Computed values

Be$_{3}$ZnO$_{4}$ (space group Amm2, no. 38) by RPBE → reciprocal of the direction-averaged inverse hole effective mass 1.353 m_0